formula & case & functional & remark & electron binding energy of occupied level 13, numbered downward from the highest with degenerate levels taken together [eV] & electron binding energy of occupied level 14, numbered downward from the highest with degenerate levels taken together [eV] & electron binding energy of occupied level 15, numbered downward from the highest with degenerate levels taken together [eV] & electron binding energy of occupied level 16, numbered downward from the highest with degenerate levels taken together [eV] & electron binding energy of occupied level 17, numbered downward from the highest with degenerate levels taken together [eV] & electron binding energy of occupied level 18, numbered downward from the highest with degenerate levels taken together [eV] \\
\hline
gaseous Cr(CO)5(PF3) & name: pentacarbonyl(trifluorophosphine)chromium & G0W0@ωB97X-D3(BJ)//ωB97X-D3(BJ) & not checked against measurements & 19.2 & 19.3 & 20.0 & 22.7 & 34.9 & 38.5 \\